First-principles data

We ran r2SCAN on a monoclinic calcium gallate(100) slab and found that its ionization energy is 6.05 eV. When a ZnGeTeO6(0001) slab (P312, trigonal) is calculated with r2SCAN, the ionization energy is 7.90 eV. When a VSCl(100) slab (C2/m, monoclinic) is calculated with r2SCAN+D4, the ionization energy is 5.79 eV. When the (100) surface of beta-CsBiS2 (P21/c) is calculated with r2SCAN+rVV10, the ionization energy is 4.24 eV. When an Ag2HgGeSeS3(010) slab (Pc, monoclinic) is calculated with r2SCAN, the ionization energy is 5.89 eV. We ran r2SCAN+rVV10 on a BiIn3S6(100) slab (P21/m, monoclinic) and found that its ionization energy is 6.43 eV. When a MgSb2O4(110) slab (P42/mbc, tetragonal) is calculated with r2SCAN, the ionization energy is 6.26 eV. When a BaMn2O4(010) slab (P21/m, monoclinic) is calculated with r2SCAN+rVV10, the ionization energy is 3.40 eV. We ran r2SCAN on a NaNdO2(001) slab (I41/amd, tetragonal) (remark: 4f levels left out) and found that its ionization energy is 3.76 eV. When the (010) surface of FeAs2 (Pnnm) (no spin) is calculated with r2SCAN, the ionization energy is 5.15 eV. We ran r2SCAN+U on a NiSb2O4(110) slab (P42/mbc, tetragonal) and found that its ionization energy is 6.21 eV. When a BaCu2GeS4(10-12) slab (P3121, trigonal) is calculated with r2SCAN, the ionization energy is 4.96 eV. We ran r2SCAN on an anti-K2NiF4-type Ca4Bi2O(001) slab and found that its ionization energy is 3.72 eV. When the (010) surface of CdZn2Se3 (Cc) is calculated with r2SCAN+rVV10, the ionization energy is 5.92 eV. When the (010) surface of Rb2ZrAs2 (Ibam) is calculated with r2SCAN, the ionization energy is 2.64 eV. When an Ag2HgGeSe2S2(100) slab (C2, monoclinic) is calculated with r2SCAN+rVV10, the ionization energy is 5.29 eV. We ran r2SCAN on an YBi3O6(11-20) slab (R-3, rhombohedral) and found that its ionization energy is 4.98 eV. We ran r2SCAN on an ErSiO(0001) slab (R-3m, rhombohedral) (remark: 4f levels left out) and found that its ionization energy is 3.28 eV. We ran r2SCAN on the (0001) surface of Tl4V2O7 (P-3m1) and found that its ionization energy is 5.20 eV. We ran r2SCAN+rVV10 on the (11-20) surface of CdAl4As4S (R3m) and found that its ionization energy is 5.70 eV. We ran r2SCAN on the (01-12) surface of MgSnO3 (magnesium metastannate) (R32, rhombohedral) and found that its ionization energy is 6.26 eV. We ran r2SCAN on a CuPt-ordered InGaP2(11-20) slab (R3m, rhombohedral) and found that its ionization energy is 5.42 eV. When the (100) surface of CdInAlS4 (I-4) is calculated with r2SCAN+rVV10, the ionization energy is 6.64 eV. When the (010) surface of Na2BaSi4 (Ima2) is calculated with r2SCAN, the ionization energy is 2.98 eV. We ran r2SCAN on a Li2SrPbO4(001) slab (I-42m, tetragonal) and found that its ionization energy is 5.33 eV. We ran r2SCAN+U+rVV10 on an orthorhombic copper germanate(001) slab (Pmma, orthorhombic) and found that its ionization energy is 7.60 eV. When a BaAg2SiS4(010) slab (I222, orthorhombic) is calculated with r2SCAN, the ionization energy is 5.29 eV. When the (100) surface of CaPbAl4O8 (P21) is calculated with r2SCAN, the ionization energy is 4.49 eV. When a Sr5Mn5O13(110) slab (P4/m, tetragonal) is calculated with r2SCAN+rVV10, the ionization energy is 3.34 eV. When the (001) surface of SrPrInO4 (P212121) is calculated with r2SCAN (remark: 4f levels left out), the ionization energy is 4.46 eV. When the (010) surface of NaYMgWO6 (Pc) is calculated with r2SCAN, the ionization energy is 6.64 eV. We ran r2SCAN+rVV10 on a cubic lithium bismuthide(111) slab (Fm-3m, cubic) and found that its ionization energy is 3.04 eV. Experiment gives Li3Bi (Fm-3m) an ionisation energy of 3.6 eV (photoemissive threshold).